crystal & case & functional & remark & (0/-1) charge transition level above the a-Al$_2$O$_3$ VBM [eV] \\
\hline
an O vacancy with added H near the interface of amorphous Al2O3 on amorphous SiO2 & 5.2 Å into the amorphous Al2O3 from interface 1 & TASK & one site in one model; a metastable level in HSE06; the same calculation in HSE06 missed its lab check & 4.09 \\